Computed values

Calculations on a surface O atom (bonded to 2 Hf, and to Hf of the adsorbate; 0.8 Å below the adsorbate-free surface's top heavy atom; one of 2 alike) beside the adsorbed product of the step O-HfCl3* + H2O → O-HfCl2(OH)* + HCl (earlier: HfCl4 binds at O-H and loses Cl as HCl) on hydroxylated (001) surface of monoclinic HfO$_2$ with 7.6 bridging OH groups per nm² (at a coverage of 0.95/nm²) with r²SCAN+rVV10 (remark: the product may have lower forms) yield a shortest bond length O-Hf of 2.06 Å, a longest bond length O-Hf of 2.09 Å and a bond length O-Hf (to the adsorbate) of 2.12 Å.